Computed values

Formula  Space group  Theory  Remark  Result
GdAlO3  R-3c  r2SCAN  -  average gadolinium spin moment with its induced spin polarisation included 7 Bohr magnetons
Sr2GdWO6  C2/m  r2SCAN+U  -  average gadolinium spin moment with its induced spin polarisation included 7 Bohr magnetons; average tungsten spin moment with its induced spin polarisation included 1 Bohr magnetons
RbCuScBr6  P1  r2SCAN+U+rVV10  -  average copper spin moment with its induced spin polarisation included 1 Bohr magnetons
Y2NiMnO6  C2/m  r2SCAN+U  -  average nickel spin moment with its induced spin polarisation included 2 Bohr magnetons; average manganese spin moment with its induced spin polarisation included 3 Bohr magnetons
BaRu2O8  C2/m  r2SCAN  -  average ruthenium spin moment with its induced spin polarisation included 0.99 Bohr magnetons
Ba3CaRu2O9  P-3m1  r2SCAN  -  average ruthenium spin moment with its induced spin polarisation included 2.7 Bohr magnetons
CuNiSe2  Pc  r2SCAN  -  average nickel spin moment with its induced spin polarisation included 0.58 Bohr magnetons
SrCrSn2F8  Pmmm  r2SCAN+U  -  average chromium spin moment with its induced spin polarisation included 4 Bohr magnetons
HfZr2Sb3  Cmcm  r2SCAN  -  average hafnium spin moment with its induced spin polarisation included 0.08 Bohr magnetons; average zirconium spin moment with its induced spin polarisation included 0.07 Bohr magnetons
double perovskite Ca2ScOsO6  -  r2SCAN  -  average osmium spin moment with its induced spin polarisation included 2.88 Bohr magnetons
MnTi(BO3)2  R-3  r2SCAN+U  Some of its fitted couplings may be false, so none of these values can be relied on  average manganese spin moment with its induced spin polarisation included 5 Bohr magnetons
CaMg14VO16  P4/mmm  r2SCAN  -  average vanadium spin moment with its induced spin polarisation included 2.97 Bohr magnetons